First-principles data

Calculations on Y_Sc (site 1 of 3) in Sc5ZrRh4 (#123) (substitution level 1/20) with r2SCAN meta-GGA yield a substitution energy of 0.65 eV.